DFT results

Q: What does hybrid DFT (HSE06) give for BaHfF6 in Cmme?
A: The volume is 15.1 Å³/atom.

Q: What does hybrid DFT (HSE06) give for Sn3Ge2Br8 in P-3m1?
A: The theoretical band gap is 0.44 eV.

Task: estimate the derived from G0W0 with the Wannier-Mott model (from r²SCAN) result for orthorhombic Li3AlP2 (lithium aluminum phosphide) in Ibam, orthorhombic.
Answer: theoretical mismatch between the optical gap and 3.9 eV 1.05 eV

Task: estimate the hybrid DFT (HSE06) result for Cr2SiO4 in Fddd.
Answer: theoretical band gap 3.95 eV

Task: estimate the r²SCAN+rVV10 result for tetragonal Cs2SnBr2Cl4 in I4/mmm, tetragonal.
Answer: energy of formation -1.74 eV/atom

Task: estimate the DFT (PBE) result for La4Pt3 in I-43d.
Answer: volume 27.6 Å³/atom

Q: What does DFT (r2SCAN) give for tetragonal Ca2PtH4 (calcium platinum hydride) in I4/mmm, tetragonal?
A: The energy of formation is -0.71 eV/atom.

Task: estimate the r²SCAN+U result for tetragonal La2ThI2Br5 in I4/mmm, tetragonal.
Answer: energy of formation -1.80 eV/atom

Q: What does DFT (r2SCAN) give for cubic MoSCl in F-43m, cubic?
A: The density is 4.67 g/cm³, the energy above competing phases is -22 meV/atom and the cohesive energy is 4.37 eV/atom.

Q: What does DFT (r2SCAN) give for orthorhombic Ca2RhO4 (calcium rhodium oxide) in Pbam, orthorhombic?
A: The density is 4.78 g/cm³, the energy above competing phases is 16 meV/atom, the cohesive energy is 5.27 eV/atom and the states at Fermi level is 0.20 per eV per atom.

Task: estimate the r²SCAN+U result for VO2F in P32.
Answer: net moment 0.00 μB/atom

Task: estimate the r²SCAN+rVV10 result for cubic Rb2ReF6 (rubidium rhenium fluoride) in Fm-3m, cubic.
Answer: net moment 0.00 μB/atom

Task: estimate the DFT (PBE) result for orthorhombic strontium selenite in Pnma, orthorhombic.
Answer: energy of formation -1.86 eV/atom
Experiment gives SrSeO3 (phase not stated) a formation enthalpy of -250.4 kcal/mol (298 K).

Q: What does DFT (r2SCAN) give for KAu2F7 in C2/c?
A: The energy of formation is -1.58 eV/atom.

Task: estimate the hybrid DFT (HSE06) result for cubic LaIrH6 (lanthanum iridium hydride) in Pa-3, cubic.
Answer: theoretical least direct gap 3.54 eV and theoretical band gap with spin-orbit coupling 3.32 eV

Q: What does r²SCAN+rVV10 give for rhombohedral TlCoPt3O8 (thallium cobalt platinum oxide) in R-3m, rhombohedral?
A: The volume is 15.5 Å³/atom.